Task: estimate the DD-PBE0 on HSE06 geometries result for the V_N–S_N center in α-gallium nitride (charge +1, spin 1/2, about C1 symmetry, nucleus: Ga with 3 N at 1.95 to 1.96 Å and 1 Ga at 2.62 Å, 3.27 Å from the atom with the most spin).
Answer: CQ(⁶⁹Ga) 31.2 MHz and N↑ − N↓ in the atom's Voronoi cell 0.096 electrons